Computed values

## initial TS of Ga–P bond oxidation in GaCl2(H2O)–PH2 (GaP cluster model) by H2O2 in aqueous solution, 3 further explicit waters, etchant at 1 mol/L, multistep oxidation; at this point: H transfer
B3LYP-D4/C-PCM results
Ga–P(leaving group) distance: 2.356 Å
imaginary frequency (absolute value): 1032 cm-1

## tetragonal SrTiO3(001) surface with SrO termination, bare to begin with, plus 7.4 adsorbed HF per nm², 1.21 nm² supercell
r2SCAN+rVV10 results
remark: a rebuilt layer, which a real surface needn't reach
mean Bader charge of added F bonded to 2 Sr: -0.84 e
d(F-Sr), mean for added F bonded to 2 Sr: 2.410 Å

## cubic gallium phosphide, substitutional Sn impurity at the P site, in the q = -1 charge state
r2SCAN + T-matrix results
remark: not checked against measurements; the defect's scattering is probably a little low; a charged defect's resonance can depend on the cell's size
lowest resonance frequency of phonon scattering from scattering phase shifts, sharp and broad resonances alike: 2.3 THz

## the reaction AlH(CH3)2* → Al(CH3)2* + H* on Al-terminated RuAl(100) precovered with 22.3 Ru per nm², 1.07 nm² cell
harmonic transition-state theory on optB88-vdW//rev-vdW-DF2 results
remark: the same calculation in rev-vdW-DF2 missed its lab check on clean surfaces' barriers; a bond is so stretched that an adsorbate may be little more than its pieces; the program warned about an electronic state; an adsorbed state may be short-lived; it may split as it lands; the layer has a lower arrangement that the search missed; the layer is metastable
log10 of the forward rate coefficient in s⁻¹ at 200 °C: 13.0
log10 of the forward rate coefficient in s⁻¹ at 300 °C: 13.1
log10 of the forward rate coefficient in s⁻¹ at 400 °C: 13.1

## amorphous InGaZnO4 with 6.9 OH per nm², surface O atom (bonded to Zn and Ga, and to Si of the adsorbate; 0.5 Å below the adsorbate-free surface's top heavy atom) beside intact adsorbed SiH2(NEt2)2, coverage 0.43 per nm²
r2SCAN ΔSCF on r2SCAN+rVV10 geometries results
remark: its lab check passed, but had no case like this; one small patch, and a learned potential made the glass; the surface is metastable, as it has a lower form; at best metastable, as a reacted form is lower; a bond of the surface opens
binding energy E_b of the oxygen 1s level with respect to the vacuum level of the surface without adsorbates (calibrated to one measured line): 535.42 eV
ΔBE(O 1s) vs. the substrate peak: 0.87 eV
initial-state contribution to the O 1s core-level shift relative to the substrate peak: 0.18 eV
final-state component of the O 1s CLS (referenced to the substrate line): 0.69 eV

## tetragonal TaTiN2 in I41/amd, V_Ta–H complex, H coordinated to 1 N, one Ti atom shifted from its own site onto the Ta sublattice
PBEsol on rescaled r2SCAN geometries results
remark: not checked against measurements; the real crystal is probably full of vacancies, unlike this ideal one; the lone vacancy reconstructs, with one Ti atom moved from its own site to a site of Ta
binding energy E_b between the vacancy and the H interstitial (zero-point vibrations omitted, positive if binding is favourable): 1.68 eV
zero-point-corrected vacancy binding energy E_bind of interstitial H (ZPE from r2SCAN, positive when binding is favorable): 1.66 eV

## clean RuO2(110) surface, ordered monolayer of the sulfonic acid C8H18O3S (R-SO3H → RSO3* + H*, R = octyl, H* on a surface anion), 5.1 molecules/nm², 2 per cell
BEEF-vdW on rev-vdW-DF2 geometries results
remark: not checked against measurements; r2SCAN+rVV10's magnetism here may be an artefact
bare-surface work function Φ_0: 5.78 eV

## additional Ni atom in phosphosilicate glass (PSG) containing one P atom for every eight Si atoms, total charge 0, sample mean over the set of cells
r²SCAN results
remark: the glass is a bond-switching model
Bader charge of Ni at the start of migration: 0.72 e
N↑ − N↓ in the initial state of migration: 0.7 μB
shortest interatomic distance to Ni in the initial state of migration: 1.84 Å
deformation energy of the glass, initial site of the hop: 4.91 eV

## gaseous WF6(SMe2), name: (dimethyl sulfide)hexafluorotungsten
binary-encounter-Bethe (BEB) theory on G0W0 levels//ωB97X-D3(BJ) results
remark: not checked against measurements
electron-impact TICS at 12 eV: 0.136 Å²
electron-impact TICS at 15 eV: 0.808 Å²
electron-impact TICS at 20 eV: 4.33 Å²
electron-impact TICS at 30 eV: 10.8 Å²
electron-impact TICS at 50 eV: 17.3 Å²
electron-impact TICS at 70 eV: 19.6 Å²

## amorphous In-Zn-O with In:Zn = 5:1, O atom (neighbours In at 2.11 Å (which has 5 O), In at 2.12 Å (6 O), In at 2.13 Å (4 O); 2.41 Å from the defect) at an O vacancy (charge +2; the missing O was bonded to 4 In; nearest metals In at 2.4 Å, In at 2.4 Å, In at 2.6 Å, In at 2.7 Å and In at 3.6 Å)
r2SCAN with half a core hole results
remark: such values missed their lab check; a learned potential made the glass
O K-edge absorption onset shift relative to the same atom without the defect: -0.54 eV
O K-edge NEXAFS centroid shift referenced to the same atom without the defect: -0.46 eV

## α-cristobalite SiO2(101) with 4.9 single silanols per nm², band of the bend of OH bonded to Hf and Si (one mode per cell) at the reacting site after the step Ga-O-H* + HfCl4 → Ga-O-HfCl3* + HCl (earlier: GaMe3 binds at O-H and loses Me as CH4, then H2O replaces the grafted group's Me with OH, releasing CH4 (twice)), 1.6 nm² cell
r2SCAN+rVV10 results
remark: such values missed their lab check in r2SCAN+rVV10; the product may have lower forms
ω_harm: 1076 cm-1

## beta-silicon nitride, substitutional Pb impurity at the Si site, charge-neutral
PBEsol results
remark: its small supercell probably lowers the symmetry
d_Pb–N (3 nearest N): 2.04 Å
spring constant along the Pb–N axis for each of the 3 nearest N atoms: 15.7 eV/Å²
interatomic distance r(Pb–N) to the 4th closest N atom: 2.07 Å
bond-stretching force constant k between Pb and its 4th closest N atom: 13.9 eV/Å²